Calculated properties

With r2SCAN+rVV10, we obtain for Sn3NbS2Se3 (space group P3m1) a lowest optical phonon at the zone centre (negative if imaginary) of 19.09 cm⁻¹.
Calculations on CGaMo2 (space group R3m) with SevenNet-0 (machine-learned potential) yield a lowest optical phonon at the zone centre (negative if imaginary) of 77.97 cm⁻¹.
Calculations on Al2As2InN (space group Cm) (at a pressure of 12 GPa) with r2SCAN meta-GGA yield a lowest optical phonon at the zone centre (negative if imaginary) of 56.68 cm⁻¹.
With PET-OMat-S (machine-learned potential), we obtain for Al5Ni (space group P4/mmm) a lowest optical phonon at the zone centre (negative if imaginary) of 51.82 cm⁻¹.
With DFT (PBEsol), we obtain for Cu10InSn (space group C2/m) a lowest optical phonon at the zone centre (negative if imaginary) of 48.97 cm⁻¹.
With HISS, we obtain for CMgNiRh2 (space group P4/mmm) a lowest optical phonon at the zone centre (negative if imaginary) of 133.7 cm⁻¹.
With SevenNet-0 (machine-learned potential), we obtain for Al2As5Ga2In (space group I-4m2) (uniaxially strained by +1.5% along [110]) a lowest optical phonon at the zone centre (negative if imaginary) of 49.26 cm⁻¹.
Calculations on Mg3RuNi2In3 (space group P-62m) with MACE-MPA-0 (machine-learned potential) yield a lowest optical phonon at the zone centre (negative if imaginary) of 54.53 cm⁻¹.
Calculations on CSi5 (space group C2/m) with r2SCAN meta-GGA yield a lowest optical phonon at the zone centre (negative if imaginary) of 127.4 cm⁻¹.
With DFT (PBEsol), we obtain for Ge3SiTiW (space group Amm2) a lowest optical phonon at the zone centre (negative if imaginary) of 124.6 cm⁻¹, an electron-phonon coupling constant λ of 0.298 and an electrons' mean free path at 300 K of 10.09 nm.
With r2SCAN meta-GGA, we obtain for Sr2Cu3Ge (space group R-3m) a lowest optical phonon at the zone centre (negative if imaginary) of 52.31 cm⁻¹.
Calculations on Al2As4Ga3P (space group R3m) with DFT (PBEsol) yield a lowest optical phonon at the zone centre (negative if imaginary) of 45.50 cm⁻¹.
Calculations on CuInLa (space group P63/mmc) with DFT (PBEsol) yield a lowest optical phonon at the zone centre (negative if imaginary) of 25.18 cm⁻¹.
With DFT (PBEsol), we obtain for B2 RuAl (space group Pm-3m) (-1.5% biaxial strain in the (110) plane) a lowest optical phonon at the zone centre (negative if imaginary) of 316.0 cm⁻¹.
With HSE06 hybrid DFT, we obtain for BIn2NP2 (space group Cm) (uniaxially strained by -0.75% along [001]) a lowest optical phonon at the zone centre (negative if imaginary) of 82.50 cm⁻¹.
With PET-MAD-S 1.6+D3(BJ) (machine-learned potential), we obtain for orthorhombic-II HfO2 a lowest optical phonon at the zone centre (negative if imaginary) of 83.58 cm⁻¹.
With r2SCAN meta-GGA, we obtain for CsRb2InI6 (space group R3) a lowest optical phonon at the zone centre (negative if imaginary) of 25.12 cm⁻¹, a mean electronic relative permittivity of 3.052 and a long-wavelength refractive index (mean over directions) of 1.747.
Calculations on Ca2CsO5Ta (space group Immm) with r2SCAN+D3(BJ)-ATM yield a lowest optical phonon at the zone centre (negative if imaginary) of 88.44 cm⁻¹, a mean electronic relative permittivity of 3.915 and a long-wavelength refractive index (mean over directions) of 1.979.
With optB88-vdW, we obtain for CrB-type NbB (space group Cmcm) a lowest optical phonon at the zone centre (negative if imaginary) of 213.1 cm⁻¹.
Calculations on K2NiF4-type Ca2O4Si (-1% biaxial strain parallel to (100)) with rigid-ion Morse (force field) yield a lowest optical phonon at the zone centre (negative if imaginary) of 186.5 cm⁻¹.
With r2SCAN meta-GGA, we obtain for CdHf2N (space group Cmcm) a lowest optical phonon at the zone centre (negative if imaginary) of 59.08 cm⁻¹.
With r2SCAN meta-GGA, we obtain for B3 BeTe ([110]–[001] shear strain: +1.12%) a lowest optical phonon at the zone centre (negative if imaginary) of 452.2 cm⁻¹, a mean lattice thermal conductivity at 300 K of 77.85 W/(m K) and a mean lattice thermal conductivity at 300 K with a single isotope of each element of 155.2 W/(m K).
With EAM (force field), we obtain for Co3Ni2Pd (space group P-6m2) (-0.5% biaxial strain parallel to (11-20)) a lowest optical phonon at the zone centre (negative if imaginary) of 57.37 cm⁻¹.
Calculations on AlMnMo (space group P4/nmm) with HSE12 yield a lowest optical phonon at the zone centre (negative if imaginary) of 126.9 cm⁻¹.
With PET-OMat-S (machine-learned potential), we obtain for AgGaPdPt (space group P4mm) a lowest optical phonon at the zone centre (negative if imaginary) of 75.06 cm⁻¹.
With SevenNet-l3i5 (machine-learned potential), we obtain for CdFe2PSi (space group I4mm) a lowest optical phonon at the zone centre (negative if imaginary) of 63.87 cm⁻¹.
With r2SCAN meta-GGA, we obtain for O2SrTeZr (space group P4mm) a lowest optical phonon at the zone centre (negative if imaginary) of 90.35 cm⁻¹ and a lattice thermal conductivity along the c axis at 300 K of 5.396 W/(m K).
Calculations on pyrochlore Cd2O7Ta2 with r2SCAN+D3(BJ)-ATM yield a lowest optical phonon at the zone centre (negative if imaginary) of 44.82 cm⁻¹, a mean electronic relative permittivity of 5.165, a long-wavelength refractive index (mean over directions) of 2.273 and a birefringence (extraordinary less ordinary index) of 0.000.
With r2SCAN meta-GGA, we obtain for Al3GaMo4Zr4 (space group Amm2) (+2.4% biaxial (001) strain at constant perpendicular cell length) a lowest optical phonon at the zone centre (negative if imaginary) of 36.69 cm⁻¹.
With HSE06 hybrid DFT, we obtain for CuCd2GaSe4 (space group I-4) (-2.4% biaxial strain in the (110) plane) a lowest optical phonon at the zone centre (negative if imaginary) of 48.13 cm⁻¹.
With r2SCAN meta-GGA, we obtain for TaTe4 (space group P4/mcc) (+0.8% uniaxial strain along [001]) a lowest optical phonon at the zone centre (negative if imaginary) of 40.04 cm⁻¹.
Calculations on D022 Ni3Ta (space group I4/mmm) (+2.4% biaxial (100) strain at constant perpendicular cell length) with r2SCAN meta-GGA yield a lowest optical phonon at the zone centre (negative if imaginary) of 148.5 cm⁻¹.